Ni2Pt3CoFe2 (Pmm2, no. 25), (001) biaxial strain, ε = +1.5%
functional: GGA-PBEsol
longest Pt bond length in the first coordination shell: 2.665 Å
lattice strain Δd/d_0 of the (001) planes: -1.647 %